* amorphous Al2O3 with 7.2 OH per nm², Mo atom (bonded to 4 N) of intact adsorbed Mo(NMe2)4, coverage 0.90 per nm²: PBEsol ΔSCF on r2SCAN+rVV10 geometries (remark: not checked against measurements; one small patch, and a learned potential made the glass; the surface is metastable, as it has a lower form; at best metastable, as a reacted form is lower; less sure for a transition metal in a compound) core-level Mo 3d5/2 binding-energy shift (relative to Mo bonded to 4 N in gaseous Mo(NMe2)4) 0.80 eV
* N vacancy near the interface of Si3N4 on the polar faces of Al0.25Ga0.75N, 1.4 Å into the amorphous Si3N4 from interface 2, the N face, (000-1), of Al0.25Ga0.75N against Si3N4, total charge +2, reaction: H in the N vacancy → the vacancy + H on a nearby anion: DFT-HSE06 (remark: one path at one site in one model; not checked against measurements) activation energy of the forward reaction 1.15 eV, ETS − EFS 2.64 eV, energy difference between final and initial states, E_f − Ei -1.50 eV
* gas-phase reaction Al(CH3O)(CH3)2 → Al(CH3)2 + CH3O: rev-vdW-DF2//PBE0-D3(BJ) (remark: not checked against measurements) ΔH_298K of reaction 460.8 kJ/mol
* alpha-Ti2Be17, r2SCAN-relaxed structure: DFT-r2SCAN vF (Fermi-surface average) 5.48 ×10⁵ m/s